Computed values

compound, symmetry, system, theory, result, experiment
AgCuPO4, C2/m, -, r2SCAN+rVV10, maximum on-site magnetic moment 0.68 Bohr magnetons; magnetization 0.00 T; energy of the lowest non-ferromagnetic order relative to the ferromagnetic state -9.1 meV per magnetic atom, -
CaV2P2, I4/mmm, -, r²SCAN, crystal density 3.99 g/cm3; atomization energy per atom 4.61 eV/atom; Fermi-level density of states 0.466 per eV per atom, -
VNiC, No. 129, -, r²SCAN, crystal density 6.89 g/cm3; energy relative to the most stable decomposition products 97 meV per atom; atomization energy per atom 5.95 eV/atom; Fermi-level density of states 0.71 per eV per atom, -
Zr5GaBi2, No. 62, -, r2SCAN+rVV10, crystal density 8.74 g/cm3; energy relative to the most stable decomposition products 26 meV per atom; atomization energy per atom 5.31 eV/atom; Fermi-level density of states 0.53 per eV per atom, -
ScHf2B2, No. 127, -, r²SCAN, shear modulus μ 98.1 GPa; elastic modulus (E) 242 GPa, -
Zn2MoO5, No. 62, -, r²SCAN, crystal density 4.43 g/cm3; energy relative to the most stable decomposition products 82 meV per atom; atomization energy per atom 4.66 eV/atom, -
K2CuBi, Cmcm, (310) surface, r2SCAN+rVV10, surface energy γ 0.33 J/m^2, -
copper aluminate (CuAl2O4), No. 122, "double counting: following, bands: r2scan, kelvin: 600", r2SCAN+DMFT at 600 K, "percentage of magnetic-ion-derived states at the poorer edge of the DMFT gap E_g, reported as 0 if E_g is zero or set by a wide band 52 %", -
Sr3Nb2As4, C2/m, -, r²SCAN, crystal density 5.13 g/cm3; energy relative to the most stable decomposition products 119 meV per atom; atomization energy per atom 4.29 eV/atom; Fermi-level density of states 0.41 per eV per atom, -
Co4GeSi3, R3, -, r²SCAN, total magnetic moment per atom 0.00 μB/atom, -
coesite (silica), -, -, r²SCAN, bulk modulus B_0 105 GPa, bulk modulus 101 GPa (coesite)
CuZn2O3, No. 6, -, r²SCAN, ΔE_f -1.29 eV/atom, -
Fe2Pt, No. 139, -, r²SCAN, ΔE_f -0.20 eV/atom, -
Hg2Te, Imm2, -, r2SCAN+rVV10, total magnetic moment per atom 0.00 μB/atom, -
In3SbS4, No. 123, -, r2SCAN+rVV10, ΔE_f -0.41 eV/atom, -
hexagonal dimanganese phosphide, -, -, r2SCAN+rVV10, crystal density 6.36 g/cm3; atomization energy per atom 4.06 eV/atom; Fermi-level density of states 0.515 per eV per atom, density 6.32 g/cm³ (Fe2P type)